Computed values

When Mo<sub>2</sub>WO<sub>9</sub> in Cmmm, No. 65 is calculated with DFT-PBE, the shear modulus (Hill average) is 105.7 GPa, the Young's modulus (Hill average) is 261.6 GPa, the highest zone-centre vibration of the computed cell is 902.9 cm⁻¹, the Poisson's ratio (Hill average) is 0.238, the longitudinal speed of sound in a polycrystal is 8.066 km/s and the transverse speed of sound in a polycrystal is 4.732 km/s.
When MnFeCo<sub>3</sub>Ni<sub>3</sub> in P4mm, No. 99 is calculated with MACE-MPA-0 (machine-learned potential), the shear modulus (Hill average) is 83.86 GPa, the Young's modulus (Hill average) is 215.5 GPa, the elastic constant C11 is 224.7 GPa, the elastic constant C12 is 126.0 GPa, the elastic constant C13 is 139.3 GPa and the elastic constant C33 is 249.1 GPa.
We ran PET-OMat-S (machine-learned potential) on CaLa<sub>5</sub> in C2/m, No. 12 and found that its shear modulus (Hill average) is 11.82 GPa and its Young's modulus (Hill average) is 30.08 GPa.
We ran SevenNet-l3i5 (machine-learned potential) on Ta<sub>3</sub>Nb<sub>3</sub>HgSn in R3, No. 146 and found that its shear modulus (Hill average) is 39.01 GPa, its Young's modulus (Hill average) is 108.9 GPa, its highest zone-centre vibration of the computed cell is 189.0 cm⁻¹, its energy of mixing from Nb6HgSn and Ta6HgSn in the Pm-3 structure is -5.803 meV/atom, its Poisson's ratio (Hill average) is 0.396 and its longitudinal speed of sound in a polycrystal is 4.258 km/s.
We ran SevenNet-0 (machine-learned potential) on Sc<sub>2</sub>Al<sub>2</sub>SiO<sub>8</sub> in C2/m, No. 12 and found that its shear modulus (Hill average) is 66.36 GPa, its Young's modulus (Hill average) is 174.6 GPa, its highest zone-centre vibration of the computed cell is 775.6 cm⁻¹, its Poisson's ratio (Hill average) is 0.315, its longitudinal speed of sound in a polycrystal is 8.175 km/s and its transverse speed of sound in a polycrystal is 4.247 km/s.
When In3GaP2As2 in Fmm2 is calculated with DFT-PBE, the shear modulus (Hill average) is 30.98 GPa, the Young's modulus (Hill average) is 78.51 GPa, the energy of mixing from In2PAs and Ga2PAs in the P-4m2 structure is 9.063 meV/atom, the Poisson's ratio (Hill average) is 0.267, the Vickers hardness (empirical estimate) is 4.678 GPa and the longitudinal speed of sound in a polycrystal is 4.453 km/s.
When ordered Cs<sub>0.75</sub>Rb<sub>0.25</sub>H in Pm-3m, No. 221 is calculated with optB88-vdW, the shear modulus (Hill average) is 8.36 GPa, the Young's modulus (Hill average) is 20.18 GPa, the energy of mixing from RbH and CsH in the Fm-3m structure is 10.00 meV/atom, the Poisson's ratio (Hill average) is 0.206, the longitudinal speed of sound in a polycrystal is 2.620 km/s and the transverse speed of sound in a polycrystal is 1.594 km/s.
We ran MACE-MPA-0+D3(BJ) (machine-learned potential) on In<sub>3</sub>Ga<sub>3</sub>P<sub>2</sub>Sb<sub>4</sub> in Cm, No. 8 and found that its shear modulus (Hill average) is 22.39 GPa, its Young's modulus (Hill average) is 59.07 GPa and its highest zone-centre vibration of the computed cell is 329.8 cm⁻¹.
We ran PET-OMat-S (machine-learned potential) on Zr4PtPd3SiGe3 in Pm and found that its shear modulus (Hill average) is 74.70 GPa, its Young's modulus (Hill average) is 192.6 GPa, its highest zone-centre vibration of the computed cell is 335.2 cm⁻¹ and its energy of mixing from Zr4PtPd3Si4 and Zr4PtPd3Ge4 in the Pm structure is 0.087 meV/atom.
When ordered Zn<sub>0.5</sub>Hg<sub>0.5</sub>Te in P-4m2, No. 115 is calculated with DFT-r2SCAN, the shear modulus (Hill average) is 18.36 GPa, the Young's modulus (Hill average) is 48.45 GPa, the Poisson's ratio (Hill average) is 0.320, the longitudinal speed of sound in a polycrystal is 3.193 km/s, the transverse speed of sound in a polycrystal is 1.644 km/s and the elastic Debye temperature is 172.9 K.
When NaLiAl<sub>2</sub>O<sub>4</sub> in C2/m, No. 12 is calculated with DFT-PBEsol, the shear modulus (Hill average) is 101.3 GPa, the Young's modulus (Hill average) is 246.1 GPa, the Poisson's ratio (Hill average) is 0.215, the longitudinal speed of sound in a polycrystal is 8.975 km/s and the transverse speed of sound in a polycrystal is 5.408 km/s.
When K2S in Fm-3m is calculated with DFT-PBE, the shear modulus (Hill average) is 9.63 GPa, the Young's modulus (Hill average) is 24.59 GPa, the elastic constant C11 is 34.07 GPa, the elastic constant C12 is 10.44 GPa, the elastic constant C44 is 8.40 GPa and the Poisson's ratio (Hill average) is 0.276.
We ran PET-OMat-S (machine-learned potential) on In<sub>4</sub>P<sub>2</sub>AsSb in Cm, No. 8 and found that its shear modulus (Hill average) is 25.06 GPa, its Young's modulus (Hill average) is 63.89 GPa, its Poisson's ratio (Hill average) is 0.275, its Vickers hardness (empirical estimate) is 3.784 GPa, its longitudinal speed of sound in a polycrystal is 4.006 km/s and its transverse speed of sound in a polycrystal is 2.233 km/s.
We ran PET-OMAD-S (machine-learned potential) on TiMo<sub>3</sub>C<sub>2</sub>N<sub>2</sub> in P-3m1, No. 164 and found that its shear modulus (Hill average) is 195.1 GPa, its Young's modulus (Hill average) is 484.4 GPa, its elastic constant C11 is 528.0 GPa, its elastic constant C12 is 170.9 GPa, its elastic constant C13 is 187.9 GPa and its elastic constant C33 is 684.3 GPa.
When Ba<sub>4</sub>Sn<sub>2</sub>TiNbO<sub>12</sub> in I4/mmm, No. 139 is calculated with SevenNet-l3i5 (machine-learned potential), the shear modulus (Hill average) is 84.20 GPa, the Young's modulus (Hill average) is 207.5 GPa, the highest zone-centre vibration of the computed cell is 634.7 cm⁻¹ and the energy of mixing from Ba2SnTiO6 and Ba2SnNbO6 in the P4/mmm structure is -14.90 meV/atom.
When SnSi<sub>2</sub>Ge<sub>3</sub> in P3m1, No. 156 is calculated with PET-OMAD-S (machine-learned potential), the shear modulus (Hill average) is 32.10 GPa, the Young's modulus (Hill average) is 82.52 GPa, the elastic constant C11 is 112.3 GPa, the elastic constant C12 is 41.05 GPa, the elastic constant C13 is 36.15 GPa and the elastic constant C33 is 125.7 GPa.
When ZnCd<sub>4</sub>SSe<sub>2</sub>Te<sub>2</sub> in Cm, No. 8 is calculated with PET-OMat-S (machine-learned potential), the shear modulus (Hill average) is 16.59 GPa, the Young's modulus (Hill average) is 44.08 GPa, the highest zone-centre vibration of the computed cell is 264.9 cm⁻¹, the energy of mixing from Zn5SSe2Te2 and Cd5SSe2Te2 in the Cm structure is 7.920 meV/atom, the Poisson's ratio (Hill average) is 0.328 and the longitudinal speed of sound in a polycrystal is 3.497 km/s.
When InAl<sub>3</sub>AsSb<sub>3</sub> in R3m, No. 160 is calculated with PET-OMat-S+D3(BJ) (machine-learned potential), the shear modulus (Hill average) is 25.44 GPa, the Young's modulus (Hill average) is 65.64 GPa, the elastic constant C11 is 88.79 GPa, the elastic constant C12 is 34.13 GPa, the elastic constant C13 is 30.53 GPa and the elastic constant C33 is 101.9 GPa.
We ran PET-OMat-S (machine-learned potential) on SrFeCO<sub>2</sub> in P4/mmm, No. 123 and found that its shear modulus (Hill average) is 46.72 GPa, its Young's modulus (Hill average) is 122.9 GPa, its elastic constant C11 is 175.9 GPa, its elastic constant C12 is 97.36 GPa, its elastic constant C13 is 52.90 GPa and its elastic constant C33 is 239.6 GPa.
When BaSrLiReO<sub>6</sub> in F-43m, No. 216 is calculated with DFT-PBE, the shear modulus (Hill average) is 45.63 GPa, the Young's modulus (Hill average) is 116.8 GPa, the highest zone-centre vibration of the computed cell is 791.3 cm⁻¹, the Poisson's ratio (Hill average) is 0.280, the longitudinal speed of sound in a polycrystal is 4.801 km/s and the transverse speed of sound in a polycrystal is 2.652 km/s.
We ran DFT-PBEsol on Al<sub>3</sub>InP<sub>2</sub>AsSb in Pmm2, No. 25 and found that its shear modulus (Hill average) is 35.50 GPa, its Young's modulus (Hill average) is 90.86 GPa, its highest zone-centre vibration of the computed cell is 399.5 cm⁻¹, its energy of mixing from In4P2AsSb and Al4P2AsSb in the Pmm2 structure is 6.233 meV/atom, its Poisson's ratio (Hill average) is 0.280 and its Vickers hardness (empirical estimate) is 5.361 GPa.
When PbSn<sub>4</sub>Se<sub>5</sub> in I4/mmm, No. 139 is calculated with MACE-MPA-0 (machine-learned potential), the shear modulus (Hill average) is 19.76 GPa, the Young's modulus (Hill average) is 51.93 GPa, the elastic constant C11 is 73.13 GPa, the elastic constant C12 is 50.41 GPa, the elastic constant C13 is 16.24 GPa and the elastic constant C33 is 106.8 GPa.
When ordered Cd<sub>0.8</sub>Hg<sub>0.2</sub>Te in R3m, No. 160 is calculated with DFT-PBEsol, the shear modulus (Hill average) is 14.09 GPa, the Young's modulus (Hill average) is 37.99 GPa, the elastic constant C11 is 64.55 GPa, the elastic constant C12 is 32.30 GPa and the elastic constant C13 is 28.33 GPa.
When In3Ga9TeSe2S9 in P31m is calculated with MACE-MPA-0+D3(BJ) (machine-learned potential), the shear modulus (Hill average) is 20.84 GPa, the Young's modulus (Hill average) is 51.75 GPa, the highest zone-centre vibration of the computed cell is 322.1 cm⁻¹ and the energy of mixing from InGa3SeS3 and InGa3TeS3 in the P3m1 structure is -2.575 meV/atom.